Relaxed structures from a DFT study of these cases:
- Fe on Ga's site with added H near the interface of amorphous SiO2 on amorphous InGaZnO4 (model 2)
- Fe on Ga's site near the interface of amorphous SiO2 on amorphous InGaZnO4 (model 2)

They can include metastable forms and reference structures, such as a clean host or a free molecule. Learned potentials proposed many of the starting structures, and made any amorphous part.

A periodic cell (FeGa19HIn20O150Si35Zn20, charge +2, net moment 4 μB), relaxed in r2SCAN:
246
Lattice="11 0 0 0 11 0 0 0 26.7144" pbc="T T T"
O 4.729 3.108 0.004
In 8.248 5.673 0.028
O 1.291 6.969 0.107
In 10.962 9.135 0.122
Zn 8.948 1.175 0.244
O 6.943 1.385 0.202
O 3.577 9.145 0.158
Zn 10.664 3.453 0.598
O 7.207 3.883 0.583
O 6.627 6.854 0.735
O 6.79 9.443 0.901
Zn 5.837 0.087 0.989
O 9.703 10.606 1.033
Ga 2.535 10.58 1.12
Zn 2.775 7.697 1.229
O 9.868 7.904 1.436
Zn 2.309 2.632 1.71
Zn 10.995 6.33 1.669
O 9.5 2.424 1.823
O 3.886 6.295 1.77
O 1.511 9.165 1.822
O 4.192 0.09 1.855
O 0.929 4.187 1.967
O 1.565 0.906 2.128
O 9.099 5.396 2.058
In 8.5 9.281 2.265
Zn 10.491 0.776 2.5
In 5.693 6.697 2.621
In 7.909 3.49 2.678
O 3.362 3.377 3.089
O 1.195 6.77 3.185
In 2.77 5.351 3.285
O 6.572 2.093 3.444
O 7.454 7.738 3.369
Ga 4.511 10.277 3.525
Ga 1.562 8.547 3.643
O 8.905 10.866 3.59
O 6.794 5.156 3.665
Ga 8.531 6.154 3.685
O 3.485 8.751 3.743
In 0.1 3.614 3.801
O 6.32 10.25 3.775
Zn 4.757 2.449 3.998
Zn 1.885 0.756 4.154
O 0.203 1.653 4.32
O 9.218 4.093 4.429
O 3.787 0.669 4.507
Ga 7.325 0.726 4.466
O 4.417 6.289 4.454
O 0.878 9.978 4.621
Zn 6.866 8.776 5.098
Zn 10.052 0.128 5.207
O 1.546 4.647 5.154
O 9.432 6.777 5.186
Ga 5.774 5.258 5.379
Ga 3.734 7.762 5.514
O 1.806 7.788 5.647
O 8.605 1.392 5.699
O 4.654 3.703 5.651
O 6.638 6.91 5.993
O 4.978 9.104 6.009
O 6.138 1.002 6.229
Ga 2.827 3.662 6.183
In 0.333 6.325 6.205
O 8.256 9.64 6.177
In 4.251 0.156 6.548
O 2.552 1.838 6.527
In 9.116 3.249 6.491
O 7.185 4.485 6.503
Ga 1.085 9.483 6.488
Ga 8.262 6.142 6.612
O 0.006 10.982 6.939
Zn 6.168 2.783 7.079
O 4.055 6.681 7.073
Zn 7.8 0.395 7.336
O 9.779 5.199 7.265
O 2.65 9.988 7.338
Ga 0.971 1.421 7.487
Zn 5.669 7.771 7.503
O 10.851 8.35 7.481
O 10.904 2.893 7.563
Ga 9.033 8.848 7.617
O 2.641 4.17 7.939
O 7.931 2.318 8.141
O 8.206 7.235 8.178
O 1.131 6.197 8.274
H 6.939 4.804 8.379
Ga 3.01 5.992 8.39
O 5.185 3.447 8.605
O 4.481 0.707 8.692
Zn 3.346 2.472 8.737
Zn 0.244 4.447 8.694
O 8.329 10.07 8.845
O 5.439 8.779 9.057
O 1.711 1.412 9.201
In 3.563 9.74 9.205
O 6.987 5.059 9.325
Ga 0.665 7.861 9.26
O 2.607 7.839 9.619
Ga 8.701 6.138 9.704
Ga 8.505 2.728 9.827
O 4.08 5.724 9.901
Fe 5.394 4.354 10.075
O 0.492 9.613 10.069
Zn 9.789 10.554 10.062
O 9.844 1.509 10.237
O 9.429 4.39 10.157
O 10.252 7.137 10.178
In 6.972 8.935 10.408
Ga 0.588 1.99 10.511
In 5.098 1.171 10.668
O 4.04 3.022 10.741
O 1.032 3.82 10.738
O 7.181 2.171 11.056
O 7.837 7.075 11.091
O 3.525 10.659 11.132
Ga 3.664 7.118 11.178
O 6.091 10.554 11.481
Ga 2.695 3.996 11.597
O 8.708 9.735 11.562
O 5.812 4.749 11.779
In 1.561 10.143 11.77
Zn 10.504 4.683 11.874
O 5.283 7.872 11.899
O 0.914 1.136 12.086
In 9.648 7.935 12.2
O 2.91 5.726 12.264
O 2.697 8.312 12.33
In 7.662 0.432 12.454
Zn 6.861 3.38 12.713
O 10.778 6.308 12.783
In 6.686 6.425 12.761
In 4.352 9.598 12.922
Zn 1.432 7.067 13.22
O 2.617 3.363 13.314
O 0.284 9.071 13.303
O 6.103 1.806 13.455
O 8.051 4.736 13.458
O 10.332 3.516 13.574
O 9.047 0.825 13.809
O 8.172 7.567 13.786
O 2.405 10.524 13.82
In 0.919 2.123 13.879
In 3.42 5.032 14.263
O 5.553 10.476 14.306
O 5.26 6.161 14.382
Si 9.151 4.135 14.54
Si 1.105 9.859 14.5
Si 5.559 1.012 14.791
O 0.148 0.077 15.022
Si 9.501 0.032 15.12
O 2.134 6.475 15.078
O 4.099 1.571 15.227
O 8.868 9.566 15.225
Si 8.151 8.134 15.308
O 8.271 3.055 15.368
O 4.004 8.205 15.523
O 1.607 2.585 15.691
O 9.789 5.073 15.714
Si 5.279 7.2 15.666
O 6.581 8.111 15.73
O 1.421 8.897 15.747
Si 2.51 7.748 16.038
O 6.558 1.24 16.053
Si 3.115 2.444 16.147
O 3.843 4.002 16.162
O 9.144 0.822 16.469
Si 7.965 1.92 16.477
O 8.899 7.324 16.47
O 5.061 6.231 16.939
Si 9.355 5.895 17.057
Si 4.62 4.761 17.436
O 2.583 7.516 17.614
O 3.093 1.951 17.663
O 5.885 3.895 17.849
O 8.151 5.159 17.854
O 8.003 2.511 17.972
O 10.51 6.172 18.153
O 0.694 0.796 18.43
Si 7.375 3.895 18.495
O 3.609 4.844 18.663
Si 1.968 1.778 18.806
Si 2.568 7.922 19.186
O 1.362 3.195 19.282
O 9.829 9.786 19.293
O 2.968 9.463 19.437
Si 10.821 0.058 19.598
Si 10.83 6.554 19.707
O 1.111 7.53 19.734
O 2.861 1.089 19.97
O 3.629 7.052 20.022
O 7.344 3.9 20.103
Si 3.766 5.459 20.167
O 9.899 1.137 20.406
O 0.092 5.16 20.51
O 9.681 7.43 20.456
Si 2.541 10.605 20.516
Si 9.279 8.988 20.642
O 0.944 10.505 20.642
Si 1.224 4.007 20.675
O 5.218 5.224 20.76
O 2.619 4.753 21.047
O 7.693 9.029 21.025
Si 6.483 4.453 21.363
Si 9.377 0.584 21.847
O 0.95 2.897 21.823
O 9.815 9.973 21.882
O 7.757 0.517 21.978
O 3.202 10.477 21.956
O 7.365 5.493 22.199
O 5.91 3.255 22.287
Si 7.239 9.983 22.285
O 5.65 9.831 22.372
O 10.017 1.524 22.994
Si 4.392 10.596 23.011
Si 0.437 2.278 23.21
O 4.878 1.087 23.384
O 9.6 4.954 23.44
O 8.84 7.369 23.41
Si 8.241 5.857 23.497
Si 5.322 2.61 23.625
O 7.834 9.685 23.782
O 1.364 1.218 24.048
O 3.959 3.331 24.208
O 0.465 3.481 24.291
O 0.901 6.017 24.409
Si 8.872 8.621 24.432
O 3.843 9.897 24.357
Si 10.746 4.887 24.545
O 6.447 2.773 24.801
O 7.461 5.584 24.861
O 10.302 9.144 24.903
O 3.138 7.359 24.968
O 5.572 8.31 25.444
Si 3.995 8.679 25.382
Si 2.035 6.309 25.521
Si 1.166 1.253 25.664
Si 3.458 3.466 25.731
O 8.167 8.084 25.841
O 2.768 4.903 25.966
O 10.171 4.912 26.099
O 10.739 1.803 26.209
O 2.348 2.332 26.284
O 1.49 10.792 26.287
Si 6.333 2.839 26.416
Si 6.719 8.21 26.55

A periodic cell (FeGa19HIn20O150Si35Zn20, charge +2, net moment 4 μB), relaxed in r2SCAN:
246
Lattice="11 0 0 0 11 0 0 0 26.7144" pbc="T T T"
In 8.249 5.671 0.036
O 1.283 6.964 0.093
In 10.953 9.125 0.107
Zn 8.937 1.157 0.227
O 6.931 1.377 0.185
O 3.566 9.133 0.156
Zn 10.65 3.437 0.587
O 7.201 3.878 0.576
O 6.628 6.857 0.723
O 6.778 9.44 0.902
Zn 5.835 0.091 1.005
O 9.693 10.59 1.021
Ga 2.528 10.568 1.111
Zn 2.758 7.686 1.228
O 9.859 7.884 1.41
Zn 2.299 2.628 1.688
Zn 10.988 6.311 1.659
O 9.482 2.402 1.799
O 3.882 6.291 1.758
O 1.497 9.157 1.816
O 4.181 0.077 1.857
O 0.92 4.177 1.944
O 1.553 0.9 2.106
O 9.096 5.389 2.054
In 8.496 9.257 2.257
Zn 10.474 0.767 2.487
In 5.691 6.697 2.603
In 7.905 3.473 2.67
O 3.354 3.37 3.063
O 1.194 6.757 3.171
In 2.78 5.347 3.285
O 6.56 2.072 3.426
O 7.451 7.722 3.374
Ga 4.499 10.271 3.53
O 6.782 5.143 3.624
Ga 1.54 8.537 3.637
O 8.899 10.838 3.583
Ga 8.525 6.125 3.696
O 3.46 8.753 3.747
In 0.126 3.612 3.794
O 6.307 10.231 3.775
Zn 4.746 2.447 3.99
Zn 1.877 0.736 4.119
O 0.206 1.648 4.306
O 9.237 4.079 4.396
O 4.416 6.298 4.439
O 3.768 0.667 4.506
Ga 7.312 0.708 4.457
O 0.858 9.973 4.613
Zn 6.852 8.745 5.1
Zn 10.063 0.118 5.188
O 1.55 4.646 5.158
O 9.391 6.751 5.215
Ga 5.771 5.232 5.339
Ga 3.716 7.766 5.502
O 4.626 3.713 5.617
O 1.775 7.788 5.64
O 8.609 1.36 5.672
O 6.608 6.871 6.012
O 4.965 9.104 6.01
O 6.139 1.002 6.219
Ga 2.827 3.67 6.202
In 0.303 6.322 6.208
O 8.222 9.599 6.207
O 7.22 4.415 6.352
In 4.25 0.172 6.547
In 9.138 3.216 6.455
Ga 1.07 9.473 6.486
O 2.588 1.843 6.58
Ga 8.208 6.057 6.646
O 0.006 10.977 6.936
Zn 6.253 2.8 7.062
O 4.008 6.707 7.061
Zn 7.809 0.367 7.321
O 9.773 5.172 7.262
O 2.638 9.992 7.338
Ga 0.983 1.407 7.492
O 10.939 2.894 7.511
Zn 5.638 7.757 7.503
O 10.827 8.34 7.489
Ga 8.992 8.775 7.631
O 2.64 4.177 7.963
O 7.963 2.265 8.114
O 8.15 7.161 8.213
O 1.125 6.201 8.287
Ga 3.009 5.997 8.395
O 5.189 3.494 8.501
O 4.475 0.715 8.709
Zn 3.334 2.468 8.746
Zn 0.211 4.448 8.672
O 8.328 10.025 8.856
O 5.435 8.767 9.069
O 1.674 1.411 9.229
In 3.567 9.74 9.192
Ga 0.653 7.862 9.258
O 7.225 4.664 9.587
O 2.605 7.835 9.637
Ga 8.688 6.087 9.727
Ga 8.408 2.892 9.787
O 4.231 5.798 9.818
Fe 5.52 4.396 9.912
Zn 9.791 10.604 10.023
O 9.605 4.418 10.123
O 0.483 9.618 10.087
O 10.217 7.175 10.164
O 9.753 1.571 10.262
In 6.989 8.946 10.401
Ga 0.516 1.998 10.514
In 5.105 1.171 10.683
O 4.081 3.02 10.706
O 1.073 3.794 10.785
O 7.164 2.221 11.087
Ga 3.709 7.133 11.147
O 7.835 7.071 11.108
O 3.541 10.634 11.14
O 6.125 10.57 11.491
Ga 2.721 3.888 11.613
O 8.739 9.754 11.556
O 5.759 4.812 11.848
In 1.573 10.159 11.765
Zn 10.586 4.7 11.868
O 5.316 7.889 11.92
O 0.882 1.137 12.092
H 4.822 5.009 12.099
O 3.227 5.599 12.229
In 9.677 7.952 12.155
O 2.721 8.266 12.339
In 7.739 0.496 12.369
Zn 6.869 3.371 12.759
O 10.844 6.336 12.752
In 6.743 6.501 12.83
In 4.377 9.603 12.919
Zn 1.403 7.193 13.296
O 0.312 9.065 13.341
O 2.576 3.37 13.357
O 8.032 4.766 13.448
O 6.09 1.797 13.457
O 10.322 3.557 13.582
O 9.056 0.861 13.806
O 8.262 7.591 13.812
O 2.42 10.532 13.806
In 0.875 2.129 13.889
In 3.344 5.05 14.323
O 5.251 6.157 14.394
O 5.515 10.469 14.351
Si 9.136 4.171 14.539
Si 1.127 9.894 14.517
Si 5.554 1.011 14.798
O 0.153 0.104 15.015
Si 9.502 0.072 15.119
O 2.105 6.53 15.101
O 4.102 1.596 15.24
Si 8.184 8.165 15.33
O 8.86 9.615 15.257
O 8.241 3.093 15.352
O 4.02 8.21 15.55
O 1.592 2.588 15.7
O 9.76 5.116 15.712
Si 5.288 7.195 15.676
O 6.604 8.091 15.709
O 1.457 8.96 15.784
O 6.565 1.249 16.053
Si 2.524 7.791 16.073
Si 3.1 2.447 16.156
O 3.814 4.02 16.184
O 9.166 0.885 16.457
Si 7.961 1.954 16.469
O 8.928 7.375 16.508
O 5.065 6.235 16.955
Si 9.343 5.923 17.072
Si 4.606 4.771 17.456
O 2.587 7.53 17.641
O 3.083 1.953 17.67
O 8.116 5.198 17.845
O 5.866 3.897 17.865
O 8.006 2.55 17.961
O 10.503 6.154 18.169
O 0.684 0.8 18.433
Si 7.363 3.922 18.497
O 3.591 4.866 18.677
Si 1.955 1.784 18.812
Si 2.558 7.931 19.217
O 1.351 3.205 19.281
O 9.823 9.785 19.288
O 2.959 9.472 19.461
Si 10.808 0.062 19.599
Si 10.82 6.553 19.721
O 1.095 7.538 19.743
O 2.847 1.1 19.979
O 7.347 3.923 20.103
O 3.61 7.057 20.059
Si 3.754 5.463 20.188
O 9.878 1.139 20.398
O 0.088 5.165 20.527
O 9.663 7.43 20.455
Si 2.526 10.619 20.532
Si 9.263 8.991 20.636
O 0.929 10.515 20.648
Si 1.215 4.005 20.683
O 5.212 5.226 20.762
O 7.676 9.032 21.01
O 2.612 4.744 21.063
Si 6.479 4.459 21.367
Si 9.355 0.586 21.84
O 0.934 2.884 21.816
O 9.796 9.977 21.874
O 7.735 0.519 21.962
O 3.182 10.496 21.973
O 7.35 5.501 22.209
O 5.907 3.25 22.277
Si 7.22 9.984 22.272
O 5.63 9.828 22.357
O 9.996 1.523 22.988
Si 4.385 10.597 23.016
Si 0.42 2.27 23.206
O 4.887 1.083 23.387
O 9.592 4.959 23.434
O 8.832 7.378 23.401
Si 8.236 5.866 23.501
Si 5.323 2.609 23.62
O 7.819 9.691 23.766
O 1.349 1.208 24.035
O 3.956 3.328 24.195
O 0.453 3.476 24.281
O 0.897 6.011 24.398
Si 8.862 8.632 24.42
O 3.838 9.897 24.36
Si 10.738 4.884 24.539
O 6.449 2.783 24.791
O 7.463 5.596 24.867
O 10.294 9.158 24.885
O 3.132 7.355 24.955
O 5.564 8.308 25.437
Si 3.987 8.673 25.38
Si 2.031 6.304 25.51
Si 1.159 1.24 25.653
Si 3.452 3.459 25.718
O 8.16 8.105 25.831
O 2.763 4.897 25.953
O 10.167 4.904 26.092
O 10.732 1.789 26.194
O 2.341 2.324 26.265
O 1.488 10.78 26.273
Si 6.328 2.836 26.408
Si 6.714 8.215 26.542
O 4.722 3.101 26.705

A periodic cell (FeGa19HIn20O150Si35Zn20, charge +2, net moment 4 μB), relaxed in r2SCAN:
246
Lattice="11 0 0 0 11 0 0 0 26.7144" pbc="T T T"
In 8.251 5.669 0.021
O 1.29 6.97 0.088
In 10.965 9.128 0.1
Zn 8.942 1.164 0.217
O 6.935 1.378 0.196
O 3.576 9.139 0.15
Zn 10.664 3.44 0.582
O 7.207 3.879 0.569
O 6.632 6.859 0.713
O 6.788 9.444 0.893
Zn 5.844 0.092 1.025
O 9.705 10.599 1.009
Ga 2.534 10.57 1.106
Zn 2.765 7.692 1.22
O 9.877 7.896 1.415
Zn 10.994 6.311 1.644
Zn 2.317 2.629 1.696
O 9.491 2.407 1.793
O 3.889 6.302 1.762
O 1.508 9.159 1.816
O 4.18 0.083 1.862
O 0.933 4.175 1.944
O 9.103 5.395 2.042
O 1.555 0.902 2.102
In 8.51 9.272 2.239
Zn 10.475 0.775 2.482
In 5.7 6.706 2.595
In 7.917 3.48 2.66
O 3.363 3.376 3.079
O 1.194 6.75 3.163
In 2.789 5.354 3.288
O 6.562 2.092 3.422
O 7.465 7.734 3.352
Ga 4.496 10.283 3.536
O 6.794 5.152 3.608
Ga 1.53 8.53 3.636
O 8.902 10.85 3.575
Ga 8.537 6.137 3.681
O 6.309 10.258 3.75
In 0.145 3.615 3.795
O 3.451 8.769 3.764
Zn 4.753 2.453 4.016
Zn 1.872 0.718 4.101
O 0.221 1.654 4.314
O 9.253 4.085 4.392
O 4.416 6.304 4.448
O 3.755 0.673 4.519
Ga 7.313 0.732 4.457
O 0.841 9.967 4.609
Zn 6.886 8.766 5.05
Zn 10.073 0.124 5.184
O 1.564 4.651 5.18
O 9.394 6.752 5.207
Ga 5.791 5.229 5.313
Ga 3.71 7.789 5.499
O 4.653 3.723 5.641
O 1.758 7.776 5.627
O 8.628 1.371 5.664
O 6.627 6.873 5.957
O 5.005 9.118 5.98
O 6.149 1.033 6.202
Ga 2.859 3.717 6.234
In 0.291 6.309 6.194
O 8.225 9.618 6.193
O 7.215 4.41 6.356
In 4.263 0.163 6.546
In 9.157 3.219 6.452
Ga 1.063 9.469 6.487
Ga 8.202 6.056 6.639
O 2.643 1.895 6.656
O 0.038 0.003 6.931
Zn 6.245 2.834 7.121
O 4.001 6.797 7.088
Zn 7.8 0.385 7.301
O 9.752 5.171 7.261
O 2.655 9.919 7.311
Zn 5.708 7.812 7.414
Ga 1.003 1.433 7.503
O 10.98 2.936 7.522
O 10.809 8.346 7.488
Ga 8.977 8.789 7.625
O 2.837 4.264 7.993
O 8.022 2.275 8.107
O 8.13 7.184 8.183
O 1.075 6.17 8.272
Ga 2.96 6.094 8.387
O 4.518 0.489 8.652
Zn 3.356 2.494 8.74
Zn 0.087 4.477 8.738
O 5.342 3.044 8.8
O 8.284 10.027 8.853
O 5.39 8.507 9.134
O 1.734 1.427 9.225
In 3.562 9.646 9.187
Ga 0.579 7.83 9.265
O 6.983 4.943 9.462
H 5.017 6.634 9.47
Ga 8.577 6.096 9.735
O 2.553 7.745 9.655
Ga 8.489 2.738 9.808
O 4.385 5.954 9.801
Fe 5.57 4.239 10.141
O 9.445 4.383 10.145
O 0.448 9.576 10.081
Zn 9.753 10.556 10.058
O 9.84 1.505 10.214
O 10.16 7.114 10.168
In 6.957 8.963 10.409
In 5.147 1.224 10.499
Ga 0.574 1.992 10.515
O 4.019 3.077 10.758
O 1.003 3.813 10.777
O 7.188 2.204 11.071
O 7.782 7.102 11.116
O 3.5 10.624 11.091
Ga 3.625 7.165 11.268
O 6.063 10.607 11.42
Ga 2.659 3.936 11.641
O 8.677 9.754 11.575
In 1.539 10.16 11.754
O 5.77 4.735 11.888
Zn 10.493 4.681 11.897
O 5.245 7.908 11.958
O 0.905 1.149 12.097
O 2.923 5.699 12.188
In 9.61 7.944 12.192
O 2.652 8.326 12.38
In 7.613 0.445 12.474
Zn 6.877 3.399 12.773
O 10.755 6.325 12.776
In 6.663 6.434 12.787
In 4.33 9.67 12.903
Zn 1.372 7.11 13.267
O 0.263 9.089 13.306
O 2.585 3.389 13.373
O 6.135 1.825 13.498
O 8.075 4.761 13.482
O 10.333 3.516 13.596
O 9.026 0.821 13.814
O 8.154 7.588 13.799
O 2.393 10.554 13.816
In 0.901 2.111 13.909
In 3.435 5.063 14.245
O 5.57 10.495 14.288
O 5.247 6.195 14.408
Si 1.096 9.879 14.495
Si 9.159 4.142 14.565
Si 5.571 1.022 14.813
O 0.139 0.094 15.019
Si 9.491 0.041 15.126
O 2.14 6.499 15.064
O 4.108 1.577 15.239
Si 8.145 8.144 15.323
O 8.871 9.572 15.251
O 8.263 3.067 15.386
O 3.998 8.236 15.561
O 1.602 2.556 15.721
O 9.81 5.07 15.738
Si 5.27 7.23 15.696
O 1.413 8.912 15.738
O 6.579 8.131 15.761
Si 2.501 7.767 16.043
O 6.562 1.231 16.084
Si 3.119 2.454 16.154
O 3.836 4.019 16.155
O 9.153 0.836 16.476
Si 7.967 1.926 16.494
O 8.899 7.321 16.471
O 5.05 6.249 16.96
Si 9.364 5.901 17.07
Si 4.617 4.768 17.435
O 2.543 7.515 17.616
O 3.115 1.973 17.675
O 5.892 3.908 17.83
O 8.16 5.168 17.868
O 8.007 2.518 17.987
O 10.52 6.188 18.16
O 0.704 0.807 18.425
Si 7.373 3.904 18.497
O 3.613 4.838 18.668
Si 1.977 1.79 18.805
Si 2.558 7.927 19.187
O 1.363 3.205 19.28
O 9.835 9.794 19.281
O 2.959 9.47 19.427
Si 10.824 0.069 19.588
Si 10.828 6.561 19.717
O 1.112 7.533 19.762
O 2.864 1.096 19.972
O 3.634 7.059 20.006
O 7.331 3.908 20.103
Si 3.764 5.467 20.166
O 9.897 1.147 20.392
O 0.081 5.162 20.514
O 9.674 7.439 20.454
Si 2.538 10.611 20.511
Si 9.277 9 20.629
O 0.942 10.517 20.639
Si 1.22 4.015 20.673
O 5.21 5.236 20.772
O 2.609 4.772 21.046
O 7.69 9.043 21.007
Si 6.476 4.461 21.366
Si 9.372 0.594 21.833
O 0.953 2.9 21.817
O 9.811 9.985 21.869
O 3.199 10.47 21.949
O 7.752 0.528 21.963
O 7.363 5.499 22.197
O 5.907 3.257 22.284
Si 7.237 9.993 22.27
O 5.649 9.835 22.362
O 10.014 1.531 22.983
Si 4.39 10.595 23.003
Si 0.437 2.279 23.201
O 4.872 1.088 23.372
O 9.601 4.959 23.433
O 8.84 7.376 23.396
Si 8.243 5.865 23.49
Si 5.319 2.608 23.619
O 7.837 9.695 23.765
O 1.364 1.215 24.033
O 3.956 3.331 24.2
O 0.465 3.48 24.283
O 3.84 9.898 24.35
O 0.905 6.016 24.395
Si 8.875 8.631 24.415
Si 10.748 4.888 24.536
O 6.444 2.768 24.794
O 7.465 5.593 24.855
O 10.308 9.151 24.88
O 3.143 7.357 24.955
O 5.573 8.316 25.429
Si 3.996 8.679 25.372
Si 2.039 6.308 25.506
Si 1.167 1.246 25.649
Si 3.455 3.463 25.722
O 8.171 8.102 25.826
O 2.767 4.902 25.957
O 10.176 4.91 26.091
O 10.738 1.793 26.189
O 2.346 2.327 26.271
O 1.494 10.784 26.27
Si 6.329 2.833 26.409
Si 6.723 8.218 26.534
O 4.725 3.105 26.711

A periodic cell (FeGa19HIn20O150Si35Zn20, charge +4, net moment 2 μB), relaxed in r2SCAN:
246
Lattice="11 0 0 0 11 0 0 0 26.7144" pbc="T T T"
O 4.709 3.114 0.012
In 8.237 5.639 0.002
O 1.262 6.977 0.103
In 10.957 9.131 0.135
Zn 8.928 1.199 0.225
O 6.925 1.382 0.208
O 3.589 9.151 0.166
Zn 10.681 3.453 0.574
O 7.2 3.871 0.601
O 6.641 6.838 0.731
Zn 5.799 0.06 0.914
O 6.761 9.422 0.904
Ga 2.543 10.571 1.114
O 9.656 10.622 1.071
Zn 2.766 7.694 1.202
O 9.884 7.937 1.493
Zn 2.339 2.632 1.663
Zn 10.987 6.325 1.661
O 9.52 2.423 1.816
O 3.866 6.29 1.755
O 1.512 9.164 1.83
O 4.194 0.094 1.864
O 0.953 4.179 1.948
O 1.575 0.907 2.131
O 9.116 5.406 2.054
In 8.459 9.269 2.262
Zn 10.538 0.802 2.467
In 5.683 6.679 2.585
In 7.934 3.488 2.676
O 3.337 3.353 3.102
O 1.176 6.753 3.203
In 2.765 5.342 3.268
O 7.435 7.745 3.373
O 6.593 2.112 3.493
Ga 4.532 10.274 3.52
O 6.809 5.159 3.62
Ga 1.543 8.534 3.635
O 8.976 10.888 3.591
Ga 8.528 6.18 3.659
In 0.144 3.587 3.774
O 3.469 8.772 3.766
O 6.354 10.244 3.776
Zn 4.759 2.453 3.979
Zn 1.919 0.753 4.134
O 0.235 1.633 4.344
O 9.265 4.018 4.416
O 4.424 6.286 4.431
O 3.808 0.656 4.529
Ga 7.287 0.725 4.501
O 0.83 9.961 4.634
Zn 6.862 8.733 5.108
Zn 10.102 0.067 5.186
O 1.563 4.633 5.167
O 9.404 6.732 5.194
Ga 5.795 5.234 5.32
Ga 3.742 7.762 5.491
O 4.669 3.7 5.643
O 1.801 7.786 5.644
O 8.662 1.279 5.704
O 6.629 6.86 6.005
O 4.998 9.099 6.013
O 6.185 0.99 6.238
Ga 2.855 3.669 6.193
In 0.327 6.299 6.163
O 8.28 9.588 6.158
O 7.247 4.404 6.343
In 9.17 3.212 6.444
Ga 1.099 9.443 6.502
In 4.277 0.144 6.566
O 2.605 1.841 6.588
Ga 8.236 6.046 6.625
O 0.023 10.971 6.918
Zn 6.242 2.827 7.029
O 4.035 6.702 7.055
O 9.803 5.167 7.25
Zn 7.811 0.34 7.361
O 2.657 9.963 7.367
Ga 0.996 1.405 7.488
Zn 5.673 7.727 7.509
O 10.851 8.329 7.49
O 10.926 2.869 7.563
Ga 9.02 8.768 7.603
O 2.697 4.175 7.962
O 7.96 2.284 8.095
O 8.172 7.167 8.183
O 1.135 6.184 8.268
Ga 3.018 5.999 8.369
O 5.214 3.403 8.556
O 4.49 0.69 8.714
Zn 3.333 2.428 8.726
Zn 0.195 4.452 8.682
O 8.354 10.017 8.83
O 5.454 8.75 9.061
O 1.694 1.377 9.221
In 3.59 9.709 9.219
Ga 0.658 7.806 9.255
O 6.991 4.926 9.485
Ga 8.671 6.129 9.72
O 2.692 7.694 9.651
Ga 8.48 2.74 9.792
O 4.353 5.722 9.769
Fe 5.472 4.387 9.909
Zn 9.828 10.519 10.031
O 9.428 4.392 10.125
O 0.553 9.556 10.068
O 9.803 1.488 10.232
O 10.222 7.135 10.164
In 6.988 8.951 10.405
Ga 0.545 1.973 10.504
In 5.083 1.184 10.705
O 4.055 3.063 10.689
O 1.005 3.808 10.719
O 7.16 2.248 11.049
O 7.825 7.081 11.109
Ga 3.704 7.149 11.22
O 3.542 10.606 11.154
O 8.745 9.742 11.546
O 6.131 10.583 11.453
Ga 2.655 3.907 11.583
O 5.761 4.792 11.823
In 1.567 10.153 11.788
Zn 10.504 4.681 11.867
O 5.303 7.9 11.934
O 0.906 1.142 12.089
H 4.824 4.966 12.093
O 3.24 5.587 12.179
In 9.664 7.94 12.18
In 7.693 0.456 12.422
O 2.689 8.259 12.372
O 10.838 6.32 12.727
Zn 6.9 3.372 12.759
In 6.732 6.495 12.837
In 4.33 9.581 12.998
O 2.507 3.399 13.317
O 0.294 9.068 13.342
O 6.06 1.815 13.415
O 8.039 4.784 13.423
Zn 1.359 7.19 13.35
O 10.3 3.56 13.569
O 9.068 0.873 13.778
O 8.251 7.59 13.805
O 2.406 10.523 13.823
In 0.839 2.129 13.9
In 3.317 5.029 14.328
O 5.554 10.498 14.313
O 5.221 6.146 14.365
Si 9.128 4.191 14.54
Si 1.105 9.89 14.534
Si 5.538 1.04 14.782
O 0.136 0.109 15.015
Si 9.482 0.083 15.112
O 2.093 6.519 15.108
O 4.073 1.596 15.205
O 8.822 9.632 15.219
O 8.222 3.109 15.329
Si 8.163 8.174 15.324
O 3.999 8.213 15.498
O 1.587 2.616 15.682
O 9.749 5.14 15.702
Si 5.264 7.188 15.652
O 6.577 8.086 15.669
O 1.429 8.941 15.783
O 6.544 1.29 16.028
Si 2.516 7.789 16.079
Si 3.087 2.443 16.157
O 3.812 4.008 16.177
O 9.139 0.901 16.439
Si 7.943 1.981 16.464
O 8.914 7.396 16.499
O 5.033 6.236 16.927
Si 9.333 5.944 17.073
Si 4.593 4.773 17.456
O 2.612 7.554 17.642
O 3.064 1.928 17.658
O 8.102 5.218 17.831
O 8.001 2.573 17.95
O 5.861 3.914 17.863
O 10.494 6.174 18.163
O 0.672 0.792 18.441
Si 7.357 3.943 18.497
O 3.575 4.871 18.67
Si 1.945 1.775 18.817
Si 2.564 7.938 19.229
O 1.347 3.199 19.279
O 9.815 9.783 19.306
O 2.963 9.475 19.484
Si 10.801 0.058 19.614
Si 10.818 6.557 19.721
O 1.095 7.539 19.732
O 2.843 1.101 19.983
O 7.355 3.939 20.102
O 3.611 7.055 20.063
Si 3.746 5.461 20.188
O 9.872 1.135 20.416
O 0.084 5.163 20.517
O 9.666 7.427 20.47
Si 2.521 10.624 20.548
Si 1.209 4.003 20.678
Si 9.26 8.985 20.652
O 0.924 10.517 20.664
O 5.205 5.214 20.753
O 7.673 9.022 21.032
O 2.606 4.74 21.062
Si 6.484 4.477 21.363
O 0.926 2.891 21.822
Si 9.353 0.581 21.857
O 9.791 9.969 21.898
O 7.733 0.514 21.992
O 3.169 10.52 21.997
O 7.353 5.539 22.189
O 5.935 3.273 22.297
Si 7.211 9.981 22.281
O 5.621 9.834 22.366
O 9.997 1.515 23.009
Si 4.384 10.617 23.022
Si 0.419 2.269 23.206
O 4.894 1.099 23.402
O 9.578 4.944 23.438
O 8.874 7.375 23.433
Si 8.236 5.873 23.486
Si 5.332 2.625 23.624
O 7.794 9.671 23.787
O 1.351 1.209 24.046
O 3.962 3.345 24.204
O 0.449 3.47 24.297
O 0.88 6.019 24.404
Si 8.856 8.638 24.436
O 3.851 9.918 24.381
Si 10.732 4.88 24.532
O 6.445 2.793 24.814
O 7.441 5.606 24.846
O 10.271 9.208 24.929
O 3.112 7.373 24.979
O 5.561 8.284 25.444
Si 3.991 8.682 25.378
Si 2.013 6.31 25.512
Si 1.157 1.242 25.655
Si 3.447 3.473 25.718
O 8.175 8.091 25.856
O 2.744 4.904 25.965
O 10.163 4.908 26.095
O 10.73 1.783 26.218
O 2.34 2.327 26.278
O 1.472 10.783 26.302
Si 6.314 2.84 26.423
Si 6.714 8.192 26.54
